Computed values

[r²SCAN] Cr2CoIr (I4/mmm) (remark: With all its spins parallel, the crystal lies 191 meV per spin above this order in r2SCAN, which is far less than in the model. So its spins don't follow the model, and none of these values can be relied on): Curie Weiss temperature = -2190 K
[r²SCAN shifted to the HSE06 gap] Bi5Nb2O12 (#12): refractive index at 589 nm (at 3° from c) = 1.67, refractive index at 589 nm (nearly perpendicular to the bc plane) = 2.65, refractive index at 589 nm (along b) = 2.74